Calculated properties

clean (0001) surface of cobalt, surface Co atom (bonded to H and 9 Co; level with the adsorbate-free surface's top heavy atom; one of 4 alike) beside reacted SiH2Cl2 (split into Cl2Si (on Co) and 2 × H (on Co)), surface coverage 1.19 nm⁻² by PBEsol ΔSCF on r2SCAN+rVV10 geometries (remark: its lab check passed, but had no case like this; its calibration, in a metal, may not carry over; other products may be lower; about the mean of a spin-split line) => core-level Co 2p3/2 binding energy (from the Fermi level, calibrated to one measured line) 778.20 eV
bare CoSi2(111), ending in a Si-Co-Si trilayer, surface Co atom (bonded to 7 Si, and to Zn of the adsorbate; 0.6 Å below the adsorbate-free surface's top heavy atom) beside reacted ZnMe2 (split into CH3Zn (on Co) and CH3 (on Si)), coverage 0.91 per nm² by RPBE ΔSCF on r2SCAN+rVV10 geometries (remark: its lab check passed, but had no case like this; its calibration, in a metal, may not carry over; other products may be lower) => core-level Co 2p3/2 binding energy (from the Fermi level, calibrated to one measured line) 778.46 eV